Calculated properties

At the PBEsol level, FeGa5Nb (P4/mmm, #123) shows a N(E) within ~0.2 eV of EF of 0.506 states/eV per atom.

At the r2SCAN level, Ca3PbSe4 (I4/mmm, #139) shows a cell volume per atom of 27.2 Å^3/atom.

According to rev-vdW-DF2, C3Ge3Sn2 (P-6m2, #187) has a cell volume per atom of 21.6 Å^3/atom.

At the r2SCAN level, AuNiSi2Zr (I-4m2, #119) shows a ρ of 8.766 g/cm^3, a mean nearest-neighbour distance of 2.461 angstrom, an a of 3.850 angstrom, a cell parameter along the c axis of 10.30 angstrom and an average nearest-neighbor distance at the 4-coordinate Au site of 2.403 angstrom.